First-principles data

Compound; Symmetry; Functional; Result
tetragonal AlInScZr; I4/mmm, No. 139; PBEsol; formation energy per atom -0.44 eV/atom
monoclinic W4S2TeSe5; Cm, No. 8; r2SCAN+rVV10; "mass density 8.859 g/cm3; average nearest-neighbour interatomic distance 2.507 Å; a 27.01 Å; unit cell dimension b 3.294 Å; cell length c 5.698 Å; β angle of the conventional unit cell 102.2 °"